Simulation summary

Formula & Space group & Case & Functional & Result \\
\hline
IrGa$_{2}$Al(0001) & P6$_{3}$/mmc & - & learned potential, on a structure that it relaxed and DFT didn't & CO adsorption energy from a machine learning potential (structure relaxed with that potential, not DFT) -0.15 eV \\
AgAu$_{2}$Al$_{3}$O$_{6}$ & Cmcm & - & DFT-r2SCAN & ΔH$_{f}$ -2.1 eV atom⁻¹ \\
Al3SbBr6 & P21 & - & DFT-HSE06 & calculated direct band gap 4.25 eV \\
Ti$_{2}$Co$_{3}$Ni$_{3}$(0001) & P6$_{3}$/mmc & slab: large & DFT-r2SCAN & ΔE_H* (r2SCAN) -0.87 eV; ΔE_N* (r2SCAN) -1.14 eV; E$_{ads}$(H) − E$_{ads}$(N) (r2SCAN) 0.27 eV \\
NaLi3O2 & Ia-3 & - & DFT-r2SCAN & mass per unit volume 2.15 g/cc; energy relative to competing phases 74 meV/atom; cohesive energy (E$_{coh}$) 3.67 eV atom⁻¹ \\
Zr19TiSnSb12N3 & P1 & - & DFT-r2SCAN & total magnetic moment per atom 0.0 μ_B/atom \\
trigonal ZnB6N6 & P31m, No. 157 & - & DFT-r2SCAN & mass per unit volume 1.78 g/cc; energy relative to competing phases 92 meV/atom; cohesive energy (E$_{coh}$) 6.36 eV atom⁻¹ \\
TbTiSi & P4/nmm & (001) surface & DFT-r2SCAN & surface energy 0.8 J/m2 \\